Simulation summary

Calculations on the reaction B-O + H2S → B-SH + H-O of one molecule with one B-O bond in borophosphosilicate glass with three B and two P to 14 Si (modelled as Si28B6P4O75) (at one 1.36 Å bond picked as typical, with the attacked B bonded to 3 O, and the leaving O to 1 B and 1 Si at an angle of 137° to the bond, with the molecule beside it, before it reacts) with r2SCAN+rVV10 (remark: the glass is a bond-switching model) yield an internuclear distance r between the attacked boron and the leaving oxygen of 1.35 angstrom, a B(attacked)–S(molecule) distance of 3.79 angstrom, a distance d(S–H) between the molecule's S and the H being transferred of 1.34 angstrom and an internuclear distance r from the migrating H to the leaving-group O of 4.55 angstrom.